Simulation summary

r2SCAN on r2SCAN+rVV10 geometries gives a freestanding rutile-type GeO2 (P42/mnm) nanosheet with (101) faces and a thickness of 6 cation layers ((2×1) surface cell, 2 × (O → NH) substitution per face per 46 Å²) (remark: not checked against measurements; sensitive to the arrangement of H) a size of the vacuum-level shift from one face to the other of 0.00 eV.
LDA on r2SCAN+rVV10 geometries predicts that an isolated slab with 8 metal-atom layers built from bulk P42/nmc Hf0.5Zr0.5O2 in the (100) orientation (3 O replaced (2 F for each) per 37 Å² surface cell per side, layer-by-layer Hf/Zr ordering, indices of the 3.6 × 3.6 × 5.2 Å bulk cell) (remark: not checked against measurements; it may have no barrier to the lower form; only metastable) has a size of the vacuum-level shift from one face to the other of 0.09 eV.